Calculated properties

hexagonal Co2B [#194]; r2SCAN meta-GGA; transverse speed of sound in a polycrystal: 3.853 km/s; elastic Debye temperature: 614.0 K
orthorhombic ordered In0.75Al0.25P0.75As0.25 [#25]; r2SCAN meta-GGA; transverse speed of sound in a polycrystal: 2.862 km/s; elastic Debye temperature: 325.0 K
trigonal ordered Hf0.5Zr0.5Sb0.5As0.5 [#164]; PET-OMat-S (machine-learned potential); transverse speed of sound in a polycrystal: 2.553 km/s; elastic Debye temperature: 301.0 K
orthorhombic Ta3Pd [#65], at 8 GPa; r2SCAN meta-GGA; transverse speed of sound in a polycrystal: 2.038 km/s; elastic Debye temperature: 268.9 K
trigonal Mn3Fe2Pd [#156]; GGA-PBEsol (remark: not the ground state; doubtful); transverse speed of sound in a polycrystal: 3.697 km/s; elastic Debye temperature: 547.6 K
monoclinic LuScTl2Se4 [#10]; GGA-PBEsol; transverse speed of sound in a polycrystal: 1.935 km/s; elastic Debye temperature: 216.2 K
monoclinic ordered YSc0.5Ga0.5N2 [#12]; GGA-PBEsol; transverse speed of sound in a polycrystal: 3.954 km/s; elastic Debye temperature: 567.2 K
tetragonal Fe3CoNi12 [#123]; GGA-PBEsol; transverse speed of sound in a polycrystal: 3.510 km/s; elastic Debye temperature: 531.3 K
tetragonal CrFe5Ga2 [#139]; GGA-PBEsol; transverse speed of sound in a polycrystal: 3.269 km/s; elastic Debye temperature: 488.6 K
monoclinic ordered Sr0.5Ba0.5O2 [#12]; GGA-PBEsol; transverse speed of sound in a polycrystal: 2.770 km/s; elastic Debye temperature: 373.9 K
rhombohedral CdIrF6 [#148], on the lattice of HgIrF6; GGA-PBEsol; transverse speed of sound in a polycrystal: 1.495 km/s; elastic Debye temperature: 202.8 K
orthorhombic La2Co2PbGe3Si2 [#45]; MACE-MPA-0 (machine-learned potential); transverse speed of sound in a polycrystal: 2.362 km/s; elastic Debye temperature: 291.6 K